Computed values

Crystal & System & Theory & Remark & Result \\
\hline
vacuum-separated Hf$_{0.5}$Zr$_{0.5}$O$_{2}$ (011) slab containing 8 cation layers and constructed from the monoclinic structure (space group P21/c) & alternating planes of hafnium and zirconium, subjected to a biaxial strain of -1.5%, pristine surfaces & r²SCAN+rVV10 & the same calculation in HSE06 missed its lab check; the k-mesh can miss a band edge & E$_{vac}$ − E$_{VBM}$(bulk) on the side with the higher vacuum level 7.35 eV; ionisation energy from the bulk band edge (face with the lower vacuum level) 7.22 eV \\
a free-standing (-111) film of 3 cation layers cut from monoclinic (P21/c) ZrO2 & with 4 H2O taken up on each face per 44 Å² cell & r²SCAN+rVV10 & not checked against measurements; some molecules are loosely bound and turn easily; sensitive to the arrangement of H; the k-mesh can miss a band edge & ionization energy of the surface with the higher vacuum level 6.61 eV; ionization energy of the surface with the lower vacuum level 5.69 eV; electron affinity (E$_{vac}$ − E$_{C}$), higher-E$_{vac}$ face 2.23 eV; electron affinity χ at the face with the lower vacuum level 1.31 eV; calculated bandgap energy (counting any surface states) 4.38 eV \\
freestanding (111)-oriented film of cubic HfO$_{2}$ (P-43m, 2 cation layers thick) & clean surface & one-shot HSE06 on r²SCAN+rVV10 orbitals and geometries & not checked against measurements; the film left that phase as it relaxed, and what it became depends on the search; the k-mesh can miss a band edge & ionisation potential averaged over the two faces 7.92 eV; E$_{ea}$ averaged over the two sides 1.63 eV; calculated bandgap energy (counting any surface states) 6.28 eV \\